First-principles data

Te-substituted anatase TiO2 (1 Te on Ti sites per 16 formula units), stress-free, space group P-4m2, the ideal anatase cell's axes a ≤ b; PBEsol (remark: not checked against measurements; functionals give different space groups; includes local shifts around the defects); ionic polarization from formal charges 0.0 μC/cm²
c-[C(C(CH)(CH3))CCHC(CH3)(O)CHCH]* + O* → c-[C(C(C)(CH3))CCHC(CH3)(O)CHCH]* + OH* on Ru(10-11); rev-vdW-DF2; C-H distance in the transition state (breaking bond) 1.42 Å; H-O distance in the transition state (forming bond) 1.32 Å; magnitude of the transition state's imaginary frequency (rigid slab) 1698 cm-1; net Bader charge on the adsorbate in the transition state -2.09 e; zero-point correction to the forward barrier -0.16 eV